Calculated properties

compound	space group	system	method	remark	result
free pair of neutral magnesium and zinc atoms	-	lowest electronic state found, relative to the separate atoms	scalar-relativistic ωB97M-V	not checked against measurements	interatomic potential at 1.8 Å 4.390 eV; interatomic potential at 2 Å 2.446 eV; interatomic potential at 2.2 Å 1.343 eV; interatomic potential at 2.4 Å 0.720 eV; interatomic potential at 2.6 Å 0.371 eV; interatomic potential at 2.8 Å 0.176 eV
SiGe (F-43m) with Al replacing 3.12% of the Si atoms (7.3×10²⁰ cm⁻³)	-	ordered alloy, periodic array of neutral dopants, at the undoped r2SCAN lattice, no spin-orbit coupling	TASK on r2SCAN geometries	not checked against measurements	dopant-induced VB edge shift (host-core reference) 0.104 eV; Bloch spectral weight of the VB edge 97 %; Al contribution to the valence band maximum 1.7 %; ΔE_CBM (doped minus undoped, host cores aligned) 0.055 eV; conduction-band-edge spectral weight after doping 99 %; proportion of the CBM wavefunction residing on Al 0.5 %
Ru(0001) slab with an ordered (2×2) overlayer of O adatoms in threefold hcp positions (¼ monolayer)	-	Si atom (in C4H12N2Si; bonded to 2 N, and to O and Ru of the surface) of reacted SiH2(NMe2)2 (split into C4H12N2Si (on O and Ru) and 2 × H (on Ru)), coverage 0.99 per nm²	RPBE ΔSCF on r2SCAN+rVV10 geometries	its lab check passed, but had no case like this; other products may be lower	Si 2p3/2 core-level binding energy relative to EF (calibrated against one experimental peak) 100.45 eV
gaseous BFBr	-	name: bromofluoroboron	ωB97X-D3(BJ)	-	Hirshfeld charge of the boron atom 0.16 e; Hirshfeld charge of the fluorine atom -0.12 e; Hirshfeld charge of the bromine atom -0.04 e; B Hirshfeld spin population 0.75; F Hirshfeld spin population 0.08; Br Hirshfeld spin population 0.17
zinc-blende BP	F-43m	H_i defect, charge -1, no free-carrier scattering, 1e20 defects/cm³	r2SCAN + T-matrix and Boltzmann transport	this method missed its lab check on dopants that give free carriers	lattice thermal conductivity at 300 K with defect scattering from force-constant changes only (defect mass neglected) 292 W/mK
Sb_6/Gr	-	lowest form found, unreacted with the surface	rev-vdW-DF2	the same calculation in r2SCAN+rVV10 missed its lab check	per-atom dissociation energy of the supported cluster into isolated adatoms 2.31 eV; adatom detachment energy (one atom, final state an isolated adatom) 2.84 eV; energy released per atom on forming the adsorbed cluster from free gas-phase atoms (positive if exothermic) 2.49 eV; binding energy relative to separate adsorbed clusters of 4 and 2 atoms (positive if bound) 1.12 eV; binding energy relative to separate adsorbed clusters of 3 and 3 atoms (positive if bound) 2.62 eV
cyclo[CH(SiI3)CHCHCHCH]_ads → Cp_ads + SiI3_ads on IrSi(011) (Si termination, b < a < c)	-	-	rev-vdW-DF2	this method missed its lab check	activation energy from the adsorbed reactant 1.03 eV; energy of the activated complex relative to the reactant in the gas phase -0.93 eV
clean GaP(110)	-	reaction Bi (adatom) + P (top layer) → Bi (top layer) + P (adatom) (an adatom's exchange into the top layer), 1.25 nm² cell	RPBE//r2SCAN+rVV10	not checked against measurements; a lower path may exist	energy barrier 1.79 eV; barrier for the reverse reaction 0.70 eV
amorphous Si2N2O functionalized with NH2 at 1.7/nm², OH at 3.4/nm² and NH at 3.4/nm²	-	reaction Ge2H6 → Ge2H5* + H* (with the H going to the surface's N or O, opening one of the surface's Si-N bonds), 1.18 nm² cell	ωB97M-V//r2SCAN+rVV10	r2SCAN+rVV10 missed its lab check on barriers; an unconfirmed saddle; its edge-sharing tetrahedra may be unusually reactive; one patch of a glass that a learned potential made; the saddle may be that of another motion; the slab has a lower form	activation energy Ea referenced to the adsorbed state 1.76 eV; apparent barrier (transition state vs. separated reactants) 1.21 eV
lutetium-doped ZrO2, monoclinic P21/c polymorph, 6.25% cation-site substitution, 1.56% of O sites vacant as compensation	-	stress-free, one quasi-random Zr30Lu2O63 cell	HSE06 on r2SCAN+rVV10 geometries	not checked against measurements	energy relative to the polar orthorhombic Pca2_1 phase -56.8 meV per formula unit
HfOF + F channel of gas-phase HfOF2 dissociation	-	-	ωB97M-V//ωB97X-D3(BJ)	not checked against measurements	BDE at 0 K 6.39 eV
wurtzite AlN doped with 8.33% La on the cation sites	-	(0001) film at -3% biaxial strain, one quasi-random Al44La4N48 cell	LDA	the same calculation in r2SCAN+rVV10 missed its lab check	εxx^∞ (x ⊥ c) 5.00; extraordinary component of the high-frequency dielectric tensor, E ∥ c 5.25
gas-phase dissociation Mo(NtBu)2F2 → Mo(NtBu)2F + F	-	-	B2GP-PLYP-D3(BJ)//ωB97X-D3(BJ)	not checked against measurements	BDE at 0 K 5.69 eV
MnP-type NiSi	-	vacancy-mediated Ga diffusion on the Ni sublattice, path: the lowest for long-range travel along one line	PBEsol	not checked against measurements	E_mig 2.27 eV
the reaction WBr5(g) + 13/4 SiH2Cl2(g) → WSi2(s) + 5/4 SiBr4(g) + 13/2 HCl(g)	-	-	r2SCAN+rVV10//rev-vdW-DF2	this method missed its lab check, putting depositions too far uphill	electronic reaction energy ΔEr 1.13 eV; Gibbs free energy change at 200 °C for gaseous reactants and products each at 1 bar -0.78 eV; Gibbs free energy change at 300 °C for gaseous reactants and products each at 1 bar -1.16 eV; Gibbs free energy change at 400 °C for gaseous reactants and products each at 1 bar -1.53 eV
hydroxylated monoclinic HfO2(-111), with 2.3 terminal OH and 2.3 bridging OH per nm²	-	Zr atom (in Cl3Zr; bonded to 3 Cl, and to 3 O of the surface) of the adsorbed product of the step O-H* + ZrCl4 → O-ZrCl3* + HCl, coverage 0.76 per nm²	r2SCAN ΔSCF on r2SCAN+rVV10 geometries	not checked against measurements; the product may have lower forms; less sure for a transition metal in a compound	XPS chemical shift of Zr 3d5/2 vs. Zr bonded to 4 Cl in ZrCl4(g) -2.13 eV; ΔBE_initial(Zr 3d5/2) vs. Zr bonded to 4 Cl in ZrCl4(g) -0.96 eV; Zr 3d5/2 BE shift due to final-state effects, referenced to Zr with 4 bonded Cl neighbors in ZrCl4 vapor -1.17 eV
anatase (TiO2)	-	Fe_Ti defect, charge +1, spin 3/2, about D2d symmetry, nucleus: Ti with 6 O at 1.88 to 2.01 Å, 3.04 Å from the atom with the most spin, mean of 4 alike	HSE06	hardly checked against measurements for such a metal; a lower, rearranged state exists	smallest-magnitude principal value of the ⁴⁷Ti hyperfine tensor -0.92 MHz; principal value of A(⁴⁷Ti) with the second-largest magnitude -1.19 MHz; ⁴⁷Ti hyperfine matrix eigenvalue with the largest absolute value -1.85 MHz; core correction A1c to the isotropic ⁴⁷Ti HFCC 0.04 MHz
ZrCl4 + Al(CH3)3 → Zr(CH3)Cl3 + Al(CH3)2Cl (gas-phase ligand exchange)	-	-	ωB97M-V//ωB97X-D3(BJ)	not checked against measurements	molar reaction enthalpy ΔrH at T = 298 K 10.5 kJ/mol; reaction Gibbs energy ΔrG at 100 °C and 1 bar 2.2 kJ/mol; reaction Gibbs energy ΔrG at 200 °C and 1 bar -0.4 kJ/mol; reaction Gibbs energy ΔrG at 300 °C and 1 bar -3.2 kJ/mol; reaction Gibbs energy ΔrG at 400 °C and 1 bar -6.0 kJ/mol
bilayer of α-In2Se3-type In2S3 (fourfold side down) on α-In2Se3-type In2S3 (fourfold side up) midway between AcBbA BcCaB and AcBbA CaAbC stacking	-	sites lettered from the bottom, anions in capitals, doped by two symmetric gates, carriers at 300 K, atoms held fixed	r2SCAN+rVV10	not checked against measurements	electronic free energy relative to AcBbA BcCaB stacking with 3×10¹³ electrons per cm² 19.96 meV per unit cell
interstitial H in amorphous In-Zn oxide (In:Zn = 5:1)	-	174-atom sample no. 4, Fermi level at the conduction band minimum, against ½H2	HSE06	a learned potential made the glass; the activation energy is too high, to judge by measurements	E_f + Em (lowest formation energy, long-range migration barrier), q = +1 -0.22 eV
180° domain wall of (100) orientation in Hf0.5Zr0.5O2 in its polar orthorhombic Pca2_1 structure	-	with the tetragonal pattern kept and the polar layers shifted by half a cell, cations ordered in planes that alternate along c, at -3% biaxial strain across the polar axis	r2SCAN+rVV10	not checked against measurements	calculated band gap (of a single domain, on the supercell's k-mesh) 4.48 eV; calculated band gap (with the walls, on the supercell's k-mesh) 4.42 eV; VBM shift relative to a single domain 0.04 eV; CBO relative to a single domain -0.02 eV
gaseous VMe	-	name: methylvanadium	ωB97M-V without VV10//ωB97X-D3(BJ)	-	permanent electric dipole moment 2.15 D
gaseous 1,4-di-tert-butyl-1,4-diazabutadiene (tBu-dad)	-	C atom (bonded to H, N and C; one of 2 alike), isolated molecule	PBEsol ΔSCF on r2SCAN+rVV10 geometries	-	C 1s XPS binding energy on the vacuum scale with single-line experimental calibration 291.15 eV; XPS chemical shift of C 1s vs. C bonded to 4 H in CH4(g) 0.31 eV
N1 V1	P-6m2	Cu diffusion by exchange with a vacancy, on V's site, paired with a vacancy of V	r2SCAN	a structure wasn't relaxed in its final electronic state	QB(Cu, TS) from Bader charge analysis 0.59 e; μ(Cu) at the transition state 0.02 Bohr magnetons; transition-state relaxation volume 1.3 Å^3; shortest Cu–N separation in the transition-state geometry 1.97 Å; shortest Cu–V separation in the transition-state geometry 2.32 Å